Calculations on TaNb4Si3 (space group I4/mcm) with PET-OMat-S (machine-learned potential) yield a lowest optical phonon at the zone centre (negative if imaginary) of 106.9 cm⁻¹.
With HSE06, we obtain for the neutral v(O) defect (site 2 of 4) in ferric arsenate (FeAsO4) (space group P-1) (36-atom supercell, referenced to the pure elements) a formation energy of 2.63 eV.
Calculations on CoCu2Al4 (space group Cm) with PBEsol+DMFT yield a largest lasting moment of a d shell in the paramagnet of 0.120 μB, a largest instantaneous moment of a d shell of 1.322 μB and a mass enhancement of the quasiparticles of 1.139.
With PET-OMat-S (machine-learned potential), we obtain for TiNiZnIn (space group F-43m) (remark: without LO-TO splitting) a highest zone-center phonon of 209 cm⁻¹.
With r2SCAN+rVV10, we obtain for the (11-20) surface of NiPtBi2 (space group P-3m1) (4.3 Å thick) (remark: doubtful) a work function of 3.84 eV.
Calculations on LiScTi2O6 (space group R3) with HSE06 yield a calculated widest gap near the Fermi level of 4.936 eV and a calculated gap between filled and empty levels of 4.936 eV.
Calculations on the (100) surface of SrPd2P4 (space group I4/mmm) (6.9 Å film) with PBEsol yield a work function of 4.34 eV.
With PBEsol, we obtain for the neutral v(Zr) defect (next to 12 Co and 4 Zr) in Zr3Co8Ni (space group Cm) (36-atom supercell, referenced to the pure elements) (remark: doubtful: it relaxed to a cell whose proportions differ from the given one's by over 8%) a formation energy of 3.07 eV.
With PBEsol, we obtain for the Si(As) defect in LiFeAs2O7 (space group C2) (substitution level 1/6) a net spin moment of the cell of 14 μB and a largest spin moment on one atom of 3.905 μB.
Calculations on Sb substituting for Ti in KLaTi2O6 (space group P4/mmm) (1 in 8) with PBEsol (remark: doubtful) yield a largest spin moment on one atom of 0.091 μB.
Calculations on PdAu2Sn2Sb2 (space group C2/m) with PBEsol (remark: without LO-TO splitting) yield a highest zone-center phonon of 174 cm⁻¹.
With vdW-DF-cx, we obtain for the neutral Mo(i) defect in TaMo3Se6Te2 (space group P1) (24 atoms/cell) (remark: doubtful: the cells may differ in a second way, such as a distortion that only some of them made, so their differences needn't come from the stated change) a density of states within about 0.4 eV of the Fermi level of 0.305 states/eV per atom.
With r2SCAN, we obtain for the Bi(Te) defect (site 1 of 3) in a sheet of V2Te3 (16.7% Bi doping) a lattice constant a of 3.351 Å, a lattice constant b of 19.36 Å, a height between the outermost atoms of 4.683 Å, a mean distance from the doped site to its 3 nearest neighbours of 2.862 Å and a change in area per atom of -1.842 %.
Calculations on the neutral B(i) defect in VW (space group Pm-3m) (32-atom cell, W-rich growth conditions) with WC (remark: doubtful: it includes the strain energy of another functional's geometry) yield a formation energy of 0.73 eV.
Calculations on fluorite-type cobalt disilicide (space group Fm-3m) with rev-vdW-DF2 yield a density of states within about 0.4 eV of the Fermi level of 0.378 states/eV per atom.
With LDA, we obtain for the Sn(In) defect (next to 2 As and 2 P) in In2Ga4P3As3 (space group P1) (substitution level 1/4) a calculated gap between filled and empty levels of 0.000 eV.
Calculations on the N(O) defect (site 2 of 5) in Y3WO7 (space group C2221) (substitution level 1/28) with BEEF-vdW (remark: doubtful: it includes the strain energy of another functional's geometry) yield a substitution energy of 1.82 eV.
Calculations on Ta2NbW5Ge2Si14 (space group P4mm) (pair in the far arrangement) with HSE03 yield a density of states within about 0.4 eV of the Fermi level of 0.201 states/eV per atom.
With r2SCAN, we obtain for a neutral O vacancy (4-fold site) in Ba2EuNbO6 (space group I4/m) (30-atom cell, from the pure elements) (remark: doubtful: the run may have ended in a false, metastable or unconverged electronic or spin state) a formation energy of 3.83 eV.
With PBEsol, we obtain for the neutral v(Zr) defect (15-fold site) in Zr3AuC (space group Cmcm) (30 atoms/cell) a density of states within about 0.4 eV of the Fermi level of 0.742 states/eV per atom.
Calculations on the neutral v(S) defect in Hf3SSe3Te2 (space group P3m1) (36-atom supercell, referenced to the pure elements) with r2SCAN+D3(BJ) yield a formation energy of 5.00 eV.
With TASK, we obtain for an ultrathin sheet of CBiO3 (space group R-3m) (2 monolayers) an ionization energy of 5.50 eV.
With r2SCAN, we obtain for the (100) surface of cerium disulfide (CeS2) (space group P4/nmm) (12.0 Å thick) an electron affinity of 6.31 eV.
With r2SCAN+D3(BJ), we obtain for an ultrathin sheet of strontium iodide (SrI2) (space group R-3m) (1-layer-thick film) a cleavage energy of 0.15 J/m².
Calculations on SiGe2N4 (space group P21/m) with r2SCAN yield a volume of 11.7 Å³ per atom.
Calculations on the neutral v(Se) defect (site 1 of 3) in In4Ga2Te3Se3 (space group P3m1) (36-atom supercell, referenced to the pure elements) with r2SCAN-L (remark: doubtful: it includes the strain energy of another functional's geometry) yield a formation energy of 2.56 eV.
Calculations on In5P2Sb3 (space group Immm) with r2SCAN+SOC (remark: doubtful: it includes the strain energy of another functional's geometry) yield a formation energy of -0.04 eV per atom.
With PET-MAD-S 1.6 (machine-learned potential), we obtain for Ta5Sb4 (space group I4/m) a formation energy of -0.19 eV per atom.
With HSE06, we obtain for a neutral Zn vacancy (site 2 of 2) in BeHg3Zn2Te6 (space group Cm) (36-atom cell) (remark: doubtful: the k-mesh, or the interpolation on it, may be too coarse) a calculated widest gap near the Fermi level of 1.044 eV.
With r2SCAN, we obtain for the (110) surface of SrCaAg2 (space group P4/mmm) (5.3 Å thick) a work function of 2.49 eV.
With PBEsol, we obtain for the neutral v(Cu) defect in AuAgCuIn3 (space group C2/m) (36-atom supercell, referenced to the pure elements) a formation energy of 0.19 eV.
With r2SCAN, we obtain for Y3ScSi6Ge6 (space group Cm) a volume of 19.3 Å³ per atom.